{"compound": "YAlSi2O7", "space_group": "C2", "system": "on the lattice of YScSi2O7", "method": "PBE", "theoretical bandgap energy [eV]": 4.10}
{"compound": "BiSb3Se3Te3", "space_group": "No. 160", "system": "-1.6% uniaxial strain along [100]", "method": "B3LYP", "theoretical bandgap energy [eV]": 0.95}
{"compound": "ordered GaTe0.25Se0.625S0.125", "space_group": "No. 156", "system": "-1% uniaxial strain along [11-20]", "method": "GLLB-SC", "theoretical bandgap energy [eV]": 0.70}
{"compound": "Au2In3Sb", "space_group": "No. 160", "method": "PW91", "theoretical bandgap energy [eV]": 0.00}
{"compound": "SSe2Te3V3", "system": "2D form", "method": "PBEsol", "theoretical bandgap energy [eV]": 0.00}
{"compound": "AgCu5Sn2", "space_group": "No. 25", "system": "+1.6% biaxial strain in the (001) plane", "method": "LDA", "theoretical bandgap energy [eV]": 0.00}
{"compound": "cubic cadmium sulphide", "space_group": "No. 216", "measured": "band gap = 2.42 eV (sphalerite, 298 K)", "method": "r2SCAN", "theoretical bandgap energy [eV]": 1.52}
{"compound": "MoFe2B4", "space_group": "Immm", "system": "+1.5% uniaxial strain along [001], other dimensions held", "method": "LAK", "theoretical bandgap energy [eV]": 0.00}